Computed values

ordered In0.25Al0.75N (Cm, monoclinic) was studied in DFT-r2SCAN, where its rms displacement along one axis at 0 K (In) equals 0.032 Å, its rms displacement along one axis at 0 K (Al) equals 0.043 Å and its rms displacement along one axis at 0 K (N) equals 0.049 Å.
SrAu2F8 (I-4, tetragonal) was studied in DFT-r2SCAN, where its rms displacement along one axis at 0 K (Sr) equals 0.046 Å, its rms displacement along one axis at 0 K (Au) equals 0.037 Å and its rms displacement along one axis at 0 K (F) equals 0.072 Å.